Simulation summary

* bare Ta(110), surface Ta atom (bonded to H and 10 Ta; level with the adsorbate-free surface's top heavy atom; one of 2 alike) beside reacted iPrOH (split into C3H7O (on Ta) and H (on Ta)), coverage 0.81 per nm²: PBEsol ΔSCF on r²SCAN+rVV10 geometries (remark: other products may be lower) EB(Ta 4f7/2) (EF = 0, calibrated to one experimental line) 21.99 eV, Ta 4f7/2 chemical shift referenced to the substrate's own Ta 4f7/2 line 0.42 eV